First-principles data

Task: estimate the GGA-PBEsol result for Ba3Lu4O9 (R32).
Answer: formation energy per atom -3.29 eV atom⁻¹

Q: What does GGA-PBEsol give for Ca2Pb3As3O12Br (P63/m)?
A: The direction-averaged optical dielectric constant is 4.408, the isotropically averaged refractive index n(λ → ∞) is 2.099 and the linear birefringence (e-ray index minus o-ray index) is 0.041.

Task: estimate the BEEF-vdW result for the (110) face of BaCaCdPAs (Cmc21) (12.7 Å slab) (remark: doubtful: it includes the strain energy of another functional's geometry).
Answer: surface energy 0.85 J m-2

Q: What does r²SCAN give for V_Ni^{0} (next to 4 Co, 4 Fe and 4 Pt) in Fe2CoPt3Ni2 (Pmmm) (32 atoms/cell)?
A: The average outward movement of the atoms coordinating the defect site is -0.013 Å and the greatest distance moved by any host atom is 0.050 Å.

Task: estimate the r²SCAN result for PtAs (P-3m1).
Answer: lattice constant a 3.845 Å and c-axis length 6.061 Å

Task: estimate the HSE06@PBE result for the (110) face of galena (lead sulfide) (12.5 Å slab).
Answer: electron affinity χ 3.23 eV
Experimentally, PbS (Fm-3m) has an electron affinity of 4.6 eV (300 K).

Q: What does r2SCAN+D3(BJ)-ATM give for Nb_Hf (site 2 of 3) in Hf3S4Te2 (P3m1) (1 out of 12)?
A: The ΔE_sub is 2.59 eV.

Task: estimate the SCAN result for the (001) face of silver antimony sulfide (P2/c) (10.8 Å slab).
Answer: E_vac − E_VBM 5.59 eV